Computed values

Formula & Space group & Case & Theory & Remark & Result \\
\hline
tetragonal AlCo2Ta & #123 & (111) slab & r²SCAN & - & vacuum work function 4.51 eV \\
orthorhombic La2Se3 & #62 & - & the study of doping limits (r2SCAN, against HSE06's band edges) & - & p-type doping limit relative to the valence band maximum -0.03 eV; n-type Fermi-level pinning position below the conduction band edge -1.27 eV \\
orthorhombic Mg2STe & #33 & (010) slab & r2SCAN+rVV10 & - & E_surf 0.56 J m⁻² \\
monoclinic CHf3NTl2 & #11 & - & r²SCAN & - & V/N 17.3 Å^3/atom \\
monoclinic Br5C24Pr2 & #12 & - & r2SCAN+rVV10 & - & shear modulus 65 GPa; modulus of elasticity 161 GPa \\
cubic FeNi6Si & #225 & - & r²SCAN & - & E_f -0.25 eV/atom \\
tetragonal Ba4Cs2Ge6N17Sc22 & #139 & - & r²SCAN & the magnetic order is undecided & magnetic moment per atom 0.02 Bohr magnetons per atom \\
Rb3Ac2AuS4 & R-3m & - & HSE & - & computed minimum direct band gap 3.17 eV; computed fundamental gap including spin–orbit effects 3.02 eV \\
orthorhombic GeNi2Si & #59 & (001) slab & RPBE & - & energy of hydrogen adsorption with the revised Perdew–Burke–Ernzerhof (RPBE) functional 0.06 eV; energy of sulfur adsorption with the revised Perdew–Burke–Ernzerhof (RPBE) functional -0.41 eV; hydrogen adsorption energy minus sulfur adsorption energy calculated with the RPBE functional 0.47 eV \\
cubic Fe2RhRu & #225 & - & r²SCAN & - & E_f -0.09 eV/atom \\
enargite AsCu3S4 & - & - & the study of doping limits (r2SCAN, against HSE06's band edges) & - & n-type Fermi-level pinning position below the conduction band edge 0.35 eV; p-type doping limit relative to the valence band maximum -1.13 eV \\
hexagonal GaHO2 & #186 & - & r2SCAN+rVV10 & - & magnetic moment per atom 0.00 Bohr magnetons per atom \\
cubic MoTc2V & #225 & - & r²SCAN & - & bulk modulus B 273 GPa \\
monoclinic BaIrSr & #11 & (102) slab & r2SCAN+rVV10 & - & vacuum work function 2.41 eV \\
tetragonal HfO3Sr & - & - & G₀W₀@r2SCAN (with r2SCAN's spin-orbit coupling added) & - & computed min. direct gap (G0W0, incl. SOC) 6.33 eV; computed difference between the direct and fundamental band gaps (G0W0+SOC) 0.03 eV \\
tetragonal NaPrTe2 & #141 & (100) slab & band alignment in G0W0 (on r2SCAN's bands) & 4f levels left out & ionization energy (G0W0) 5.70 eV; electron affinity χ of the lowest-energy surface from G_0W_0 3.49 eV \\
orthorhombic Cd3Sn & #59 & - & r²SCAN & - & V/N 24.3 Å^3/atom \\
monoclinic AgAu2NaO6Ti2 & #12 & - & r²SCAN & no self-trapped carrier was found & energy gain on self-trapping of an excess electron 0.00 eV \\
cubic AlHo4Pt & #216 & - & r²SCAN & - & shear modulus 31 GPa; modulus of elasticity 82 GPa \\
triclinic O12ReTi5 & #2 & - & r2SCAN+U & - & D_calc 4.99 g cm⁻³; energy relative to competing phases 54 meV/atom \\
tetragonal Cu4Ge2PdRh4Zn7 & #123 & - & r2SCAN+rVV10 & - & D_calc 9.77 g cm⁻³; energy relative to competing phases 42 meV/atom; atomization energy per atom 3.90 eV/atom; DOS at EF 0.28 per eV per atom \\
delafossite CuNdO2 & - & - & r²SCAN & - & conduction-band density of states effective mass 1.53 m₀; DOS effective mass md* for holes 5.19 m₀; average hole effective mass (r2SCAN) 2.35 m₀; smallest vertical gap to the next band up among states near the conduction band edge 1.53 eV; lightest principal electron mass 0.62 m₀; heaviest principal electron mass 0.72 m₀ \\
TiCoPo & F-43m & - & r²SCAN & - & V/N 18.7 Å^3/atom \\
CsCl-type RuSi & - & (211) slab & r²SCAN & - & E_surf 1.99 J m⁻² \\